DFT results

Formula, Symmetry, Case, Method, Enthalpy of formation [eV/atom], experiment
Ti3Si0.214Ge0.786C2, P63/mmc, random mixed crystal, DFT-r2SCAN, -0.95, -
hexagonal Sb2Te, -, -, r2SCAN+rVV10, -0.07, -
Cr0.25Mo0.75, Im-3m, random alloy, DFT-r2SCAN, 0.10, -
Ta1.5Zr1.5AlC2, P63/mmc, random alloy, DFT-r2SCAN, -0.75, -
V0.75Nb0.25B2, P6/mmm, random alloy, DFT-r2SCAN, -0.74, -
Au0.254Pt0.746, Fm-3m, random alloy, DFT-r2SCAN, 0.05, -
Ge0.938Ag0.062S, Pnma, random mixed crystal, r2SCAN+rVV10, -0.25, -
Mg0.875Cr0.125O, Fm-3m, random alloy, DFT-r2SCAN, -2.79, -
monoclinic PdBa2P3, P21/c, -, r2SCAN+rVV10, -1.09, -
olivine-type magnesium thioaluminate, -, -, DFT-r2SCAN, -1.40, -
tetragonal MnCsAs, P4/nmm, -, r2SCAN+rVV10, -0.68, -
monoclinic In4YCl7, C2/m, -, r2SCAN+rVV10, -1.54, -
GaAs0.927N0.073, F-43m, random mixed crystal, DFT-r2SCAN, -0.41, -
Zr8ON2, C2/m, -, DFT-r2SCAN, -1.30, -
monoclinic Zr8CN2, C2/m, -, DFT-r2SCAN, -0.88, -
ScLuO3, Ia-3, random mixed crystal, DFT-r2SCAN, -3.84, -
monoclinic AuO, C2/m, -, r2SCAN+rVV10, -0.08, -
monoclinic BiCmCl6, C2, -, r2SCAN+rVV10, -1.87, -
monoclinic ferric titanate, C2/c, -, r2SCAN+U, -2.27, "Fe2TiO5 (pseudobrookite, Cmcm): formation enthalpy = -1753.5 kJ/mol (298 K)"
Ti0.95Hf0.05O2, Pbca, random alloy, DFT-r2SCAN, -3.34, -
triclinic AmSe2I2, P-1, -, r2SCAN+rVV10, -0.98, -
GaTe0.25S0.75, P63/mmc, random alloy, r2SCAN+rVV10, -0.66, -
orthorhombic stannous sulfate, Pnma, -, r2SCAN+rVV10, -1.52, formation enthalpy = -887 kJ/mol
triclinic CuB2S4O16, P-1, -, DFT-r2SCAN, -1.52, -